{"formula": "reaction Ru(hfac)2(CO)2* → Ru(CF3C(O)CC(CF3)O)(hfac)(CO)2* + H* on Ru(0001) precovered with 13.2 Al per nm²", "case": "1.59 nm² cell, hfac: hexafluoroacetylacetonate", "xc": "RPBE//rev-vdW-DF2", "remark": "the barrier may be too high, as the path starts above the reactants' lowest state; the surface itself rearranges; the layer rearranges into a higher form than its reference, and a lower one may exist; the search may have missed a lower arrangement of the layer; the clean surface was searched harder than the layer", "coverage-induced shift of the transition-state energy from its clean-surface value, both relative to the gas phase [eV]": -0.20}